DFT results

* CsBaSbF6 [P3, No. 143]: r2SCAN shifted to the HSE06 gap ordinary refractive index at 589 nm 1.66, refractive index n_c at 589 nm 1.62